{"formula": "individual cobalt atom adsorbed on Ta(110) with 1/4 ML of cobalt embedded in the first atomic layer", "xc": "transition-state theory on PBEsol", "remark": "not checked against measurements; a lower route may have been missed; it's partly embedded in the top layer; functionals disagree on its spin; the added element's arrangement is assumed", "surface-diffusion hop rate per path, lowest-barrier direction, 25 °C [s⁻¹]": 1.3e-11, "surface-diffusion hop rate per path, lowest-barrier direction, 100 °C [s⁻¹]": 7.2e-07, "surface-diffusion hop rate per path, lowest-barrier direction, 250 °C [s⁻¹]": 0.19, "surface-diffusion hop rate per path, lowest-barrier direction, 400 °C [s⁻¹]": 190}
{"formula": "individual Ta atom on the (100) surface of W", "xc": "transition-state theory on PBEsol with r2SCAN+rVV10's prefactor", "remark": "the same calculation in r2SCAN+rVV10 missed its lab check on barriers", "surface-diffusion hop rate per path, lowest-barrier direction, 25 °C [s⁻¹]": 2.1e-18, "surface-diffusion hop rate per path, lowest-barrier direction, 100 °C [s⁻¹]": 2.4e-12, "surface-diffusion hop rate per path, lowest-barrier direction, 250 °C [s⁻¹]": 1.9e-05, "surface-diffusion hop rate per path, lowest-barrier direction, 400 °C [s⁻¹]": 0.13}